DFT results

* Al4Te3S (Pm-3m): r²SCAN (remark: doubtful: the cell and its end members may not have kept one structure) energy of mixing from AlTe and AlS in the Fm-3m structure 63.40 meV/atom
* Al2TeS (P4/mmm): MS2 (remark: doubtful: it includes the strain energy of another functional's geometry) energy of mixing from AlTe and AlS in the Fm-3m structure 81.27 meV/atom